{"formula": "Cu substituting for Al at the Σ3 (112)[1-10] symmetric tilt grain boundary in CsCl-type IrAl", "case": "one solute atom per 0.88 nm²", "xc": "DFT (r2SCAN)", "remark": "not checked against measurements", "segregation energy at the most stable site, relative to a substitutional site in bulk IrAl (negative = favorable segregation) [eV]": -0.13}